formula, case, method, remark, result
bare m-ZrO2(-111), "etch step CH2F2(g) → CH2F (on 1 O) + F (on 1 Zr) (CH2F2 breaking its C-F bond), 1.33 nm² cell", r²SCAN+rVV10, -, change in zero-point energy from the adsorbed reactant to the transition state -0.05 eV; zero-point energy correction to the TS energy with respect to the isolated reactants -0.01 eV; zero-point energy correction to the adsorption energy prior to reaction 0.05 eV; zero-point energy correction to the reaction energy relative to the separated reactants 0.02 eV
amorphous InGaZnO_x (In/Ga/Zn molar ratio 2/1/1), "O atom (neighbours Ga at 1.84 Å (which has 4 O), In at 2.13 Å (6 O), In at 2.19 Å (6 O); 2.58 Å from the defect) at interstitial H (charge -1; as H on metal; nearest metals In at 1.8 Å, Ga at 2.6 Å, Zn at 2.7 Å, Zn at 2.7 Å and In at 2.7 Å)", LAK on r²SCAN geometries, such values missed their lab check; a learned potential made the glass; usually not the lowest form at this charge; includes a lasting rearrangement of the glass, oxygen-17 quadrupolar coupling C_Q 4.22 MHz; quadrupolar asymmetry parameter ηQ 0.80